DFT results

Formula; Symmetry; System; Method; Mean atomic volume [Å³ per atom]
Ru2NiAl; Fm-3m; (001) in-plane biaxial strain of -0.5%; r2SCAN; 12.7
TaMo3; Immm; -; r2SCAN; 16.2
PbCdSn2Se4; P2; -; PET-MAD-S 1.6 (machine-learned potential); 27.2
VCu; P4/mmm; -; PBEsol; 12.0